Computed values

HfZrO4 (space group Pc), Al on Zr's site next to La on Zr's site, polar orthorhombic phase, Hf and Zr in alternate (001) planes, charge -1, spin 1/2, about C1 symmetry, nucleus: Hf with 7 O at 2.05 to 2.30 Å, 2.14 Å from the atom with the most spin by DFT-HSE06 (remark: this charge is never the stable one; the isotropic part lacks core polarization) -> isotropic hyperfine coupling constant of ¹⁷⁷Hf 6.60 MHz, ¹⁷⁷Hf anisotropic hyperfine parameter b (A∥ = a + 2b) 3.11 MHz